Within r2SCAN+rVV10, perovskite SrHfO3 with 1 Y for Hf and 1 interstitial H in 8 formula units (lowest arrangement found, stress-free, space group P1) (remark: not checked against measurements) is found to have a share of O in the valence band edge of 0.86, a share of Y in the valence band edge of 0.10, a share of Hf in the conduction band edge of 0.84, a share of Sr in the conduction band edge of 0.10 and a share of O in the conduction band edge of 0.05.